DFT results

Rb2AgNbSe4 (Fddd) by r²SCAN+rVV10 shifted to the HSE06 gap -> calculated onset above band gap 0.13 eV, onset of direct absorption at 10 per μm 2.98 eV, direct absorption at 589 nm 0.00 per μm, efficiency of an ideal solar cell 0.5 μm thick by direct absorption 8.1 %
Tb3CrSe6 (Pnnm) by r²SCAN shifted to the HSE06 gap (remark: 4f levels left out) -> calculated onset above band gap 0.63 eV, onset of direct absorption at 10 per μm 2.16 eV, direct absorption at 589 nm 9.1 per μm, efficiency of an ideal solar cell 0.5 μm thick by direct absorption 15.3 %